Simulation summary

## monoclinic ZrCoRbSe3 (P21/m)
r2SCAN+rVV10 results
magnetic moment per atom: 0.00 μ_B/atom

## triclinic Ce2Te4O11Cl2 (P-1)
HSE06 hybrid DFT results
computed min. direct gap: 2.82 eV
computed electronic band gap E_g with SOC included: 2.66 eV
computed smallest same-k valence-to-conduction gap with SOC: 2.68 eV